1. hydroxylated monoclinic HfO₂(-111) slab carrying 2.3 terminal OH groups, 2.3 bridging OH groups and 2.3 H₂O molecules per square nanometer of surface, S atom (in SH; bonded to H, and to Hf of the surface; accepting 2 H bonds from O) of reacted H2S (split into SH (on Hf) and H (on O)), surface coverage 0.76 nm⁻²: HSE06 ΔSCF on r²SCAN+rVV10 geometries (remark: its lab check passed, but had no case like this; other products may be lower) S 2p3/2 binding energy (referenced to the vacuum level of the adsorbate-free surface, calibrated to one measured line) 166.34 eV